Within DFT-HSE06, orthorhombic Pb3Pt3ScLu2Li3 (space group Imm2, #44) is found to have an enthalpy of formation of -0.87 eV/atom.

Within PET-OMat-S (machine-learned potential), tetragonal BiSnAg4 (space group P4/mmm, #123) is found to have an enthalpy of formation of 0.05 eV/atom.